Calculated properties

orthorhombic NiLiF3 in Imm2, No. 44 by harmonic phonons (r2SCAN+U, with PBE+U's Born charges) => lowest q = 0 optical phonon wavenumber at the r2SCAN+U level (negative for an unstable mode) 201 cm^-1, r2SCAN+U maximum zone-center phonon frequency without the nonanalytic correction 472 cm^-1, r2SCAN+U frequency of the lowest cell-doubling zone-boundary phonon (imaginary modes listed as negative) 60 cm^-1, r2SCAN+U most negative phonon frequency (0 if no imaginary modes) 0 cm^-1, phonon ω_max (r2SCAN+U) 593 cm^-1, r²SCAN+U mean phonon frequency ⟨ω⟩ 296 cm^-1